First-principles data

When the (010) surface of Ba2ZnNAs (space group P21/m) (4.1 Å film) is calculated with BEEF-vdW, the electron affinity (EA) is 2.11 eV.

When a neutral Si vacancy (site 2 of 4) in Ti5Nb5Si6 (space group Cm) (48-atom cell) is calculated with MGGAC, the electronic density of states near the Fermi level (within about 0.4 eV) is 0.688 states/eV per atom.